* ScCo in Pm-3m, (110) surface, 8.7 Å film: DFT-LDA largest spin moment on one atom 0.195 μB
* O6Ta2V (11-20) in No. 162, 5.2-Å-thick slab: HSE12s largest spin moment on one atom 1.897 μB